{"compound": "O6Rb3Sr2Ta", "space_group": "No. 12", "method": "r²SCAN+rVV10", "elastic shear modulus [GPa]": 43, "E [GPa]": 108}
{"compound": "ordered Ga0.5Al0.5P", "space_group": "No. 33", "method": "r2SCAN", "elastic shear modulus [GPa]": 53, "E [GPa]": 133}
{"compound": "Mo2N", "space_group": "No. 63", "method": "r2SCAN", "elastic shear modulus [GPa]": 125, "E [GPa]": 333, "experiment": "Mo2N (fcc, Fm-3m): Young's modulus 401 GPa (film, nanoindentation)"}
{"compound": "Al2AsInSe4Zn", "space_group": "No. 1", "method": "r²SCAN+rVV10", "elastic shear modulus [GPa]": 26, "E [GPa]": 64}
{"compound": "PbS", "space_group": "No. 14", "method": "r²SCAN+rVV10", "elastic shear modulus [GPa]": 13, "E [GPa]": 34, "experiment": "PbS (Fm-3m): Young's modulus 70.2 GPa (300 K, from measured sound speeds, ultrasonic pulse-echo); PbS (galena, Fm-3m): shear modulus 32.6 GPa"}
{"compound": "V3RuPd4", "space_group": "Pmmm", "method": "r2SCAN", "elastic shear modulus [GPa]": 65, "E [GPa]": 175}
{"compound": "Zr4Ge3Si5", "space_group": "Amm2", "method": "r2SCAN", "elastic shear modulus [GPa]": 92, "E [GPa]": 222}
{"compound": "S4Ti3", "space_group": "No. 176", "method": "r2SCAN", "elastic shear modulus [GPa]": 55, "E [GPa]": 134}
{"compound": "As2S3", "space_group": "No. 185", "method": "r²SCAN+rVV10", "elastic shear modulus [GPa]": 11, "E [GPa]": 26, "experiment": "As2S3 (amorphous): shear modulus 6.1 GPa, Young's modulus 15.9 GPa (298 K)"}
{"compound": "Cs2Li2RbTe2", "space_group": "No. 129", "method": "r²SCAN+rVV10", "elastic shear modulus [GPa]": 7, "E [GPa]": 17}
{"compound": "Al3C", "space_group": "No. 166", "method": "r²SCAN+rVV10", "elastic shear modulus [GPa]": 74, "E [GPa]": 184}
{"compound": "Li2Sr3Sc2O5Te2", "space_group": "I4/mmm", "method": "r2SCAN", "elastic shear modulus [GPa]": 47, "E [GPa]": 116}